{"formula": "thermal ALD of Mo on Mo(110) from MoO2I2, then Al(CH3)3", "case": "doses: 10 Pa for 2 s then 100 Pa for 10 s, with 5 s purges", "xc": "a mean-field microkinetic model on RPBE//rev-vdW-DF2 (worse than guessing on published processes)", "remark": "this model missed its lab check; saturation is unsure, as dense layers rebuild the surface; no growth of Mo, with solid Al2O3 favoured; that may be false, as this functional puts deposition too far uphill", "net Mo growth per cycle (300 °C) [atoms/nm²]": 0.00}